Compound; Space group; Case; Method; Result
ZnMn; Pm-3m; (110) in-plane biaxial strain of +1%; PET-OMat-S (machine-learned potential); "strain energy 1.639 meV atom⁻¹; mean in-plane normal stress in the tension-positive convention 1.879 GPa"
HfS2; -; sheet, -1.5% biaxial strain in its plane; PBEsol; "strain energy 5.497 meV atom⁻¹; average in-plane stress (tensile positive) -1.657 N/m"
HgMgSe2; R3m; (10-10) in-plane biaxial strain of +2%; PET-OMat-S (machine-learned potential); "strain energy 4.512 meV atom⁻¹; mean in-plane normal stress in the tension-positive convention 1.258 GPa"
ZrHfPb2O6; I4mm; (110) in-plane biaxial strain of +2%; PET-OMat-S (machine-learned potential); "strain energy 7.703 meV atom⁻¹; mean in-plane normal stress in the tension-positive convention 3.925 GPa"
VTaO5; P21/m; (001) in-plane biaxial strain of -1.2%; PET-MAD-S 1.6 (machine-learned potential); "strain energy 2.434 meV atom⁻¹; mean in-plane normal stress in the tension-positive convention -2.581 GPa"
Al3Ga2As5; R3m; (10-10) in-plane biaxial strain of -1.5%; PET-OMat-S (machine-learned potential); "strain energy 4.761 meV atom⁻¹; mean in-plane normal stress in the tension-positive convention -2.135 GPa"
2H-SiC; P63mc; -2% biaxial strain in the (0001) plane; PBEsol; "strain energy 16.34 meV atom⁻¹; mean in-plane normal stress in the tension-positive convention -13.05 GPa"
SiGe; Pnma; +3% [010] uniaxial strain; Tersoff (force field); "strain energy 8.363 meV atom⁻¹; uniaxial stress σ (positive in tension) 4.262 GPa"
BaSrZr2O6; P4/mmm; +3.6% biaxial strain in the (001) plane, other dimensions held; PET-OMat-S+D3(BJ) (machine-learned potential); "strain energy 40.79 meV atom⁻¹; mean in-plane normal stress in the tension-positive convention 11.33 GPa"
Sn2GeSi3N8; Pm; +2.25% shear strain between [010] and [100]; PET-OMAD-S (machine-learned potential); "strain energy 0.865 meV atom⁻¹; tangential stress 0.874 GPa"
CoF2; P42/mnm; -2.4% biaxial strain in the (001) plane; PET-OMat-S (machine-learned potential); "strain energy 6.111 meV atom⁻¹; mean in-plane normal stress in the tension-positive convention -3.461 GPa"
NbTa2N3; P-6; (0001) in-plane biaxial strain of -0.5%; SevenNet-l3i5 (machine-learned potential); "strain energy 0.973 meV atom⁻¹; mean in-plane normal stress in the tension-positive convention -2.664 GPa"
AlGaP2; P-4m2; (001) in-plane biaxial strain of +1%; r2SCAN; "strain energy 1.732 meV atom⁻¹; mean in-plane normal stress in the tension-positive convention 1.393 GPa"
CSi7; Amm2; +1% uniaxial strain along [010], other dimensions held; PET-OMat-S (machine-learned potential); "strain energy 1.161 meV atom⁻¹; uniaxial stress σ (positive in tension) 2.110 GPa"
LaSbTe; P4/nmm; +1.6% biaxial strain in the (110) plane, other dimensions held; PBE; "strain energy 6.576 meV atom⁻¹; mean in-plane normal stress in the tension-positive convention 1.988 GPa"
Si7Ge4Sn3; Cm; (010) in-plane biaxial strain of +1.2%; optB88-vdW; "strain energy 3.140 meV atom⁻¹; mean in-plane normal stress in the tension-positive convention 1.677 GPa"